First-principles data

- antiparallel bilayer of GaSe-type AlSe on HfSe2 midway between AbC AccA and AbC BaaB stacking, stacking sequence read from the bottom up, capital letters denote anions, lattice-matched by strain: HSE06-D3(BJ) on r2SCAN+rVV10 geometries (remark: not checked against measurements; sensitive to the layer spacing, which this method didn't relax) energy relative to AbC AccA stacking 27.52 meV per unit cell
- a bilayer of GaSe-type GaInSe2 (Se-In-Ga-Se from the bottom) on SnSe2 midway between AbC AccA and AbC BaaB stacking, sites lettered from the bottom, anions in capitals, strained to a common lattice: r2SCAN+rVV10 (remark: not checked against measurements) energy relative to AbC AccA stacking 19.27 meV per unit cell, interlayer gap Δz between the interfacial atomic planes 3.298 angstrom, electrostatic potential of the top vacuum region relative to the bottom one 303.0 mV
- a bilayer of GaSe-type Ga2SSe (Se-Ga-Ga-S from the bottom) on HfS2 with its upper layer shifted 5/6 of the cell's long diagonal from AbC CbbC stacking, sites lettered from the bottom, anions in capitals, strained to a common lattice, AbC AccA is at 1/3: r2SCAN+rVV10 (remark: not checked against measurements) energy relative to AbC AccA stacking 43.90 meV per unit cell, interlayer gap Δz between the interfacial atomic planes 3.514 angstrom, electrostatic potential of the top vacuum region relative to the bottom one -144.8 mV
- an antiparallel bilayer of GaSe-type AlS on HfS2 with its upper layer shifted 5/6 of the cell's long diagonal from AbC CbbC stacking, sites lettered from the bottom, anions in capitals, strained to a common lattice, AbC AccA is at 1/3: r2SCAN+rVV10 (remark: not checked against measurements) energy relative to AbC AccA stacking 41.54 meV per unit cell, interlayer gap Δz between the interfacial atomic planes 3.482 angstrom, electrostatic potential of the top vacuum region relative to the bottom one 88.5 mV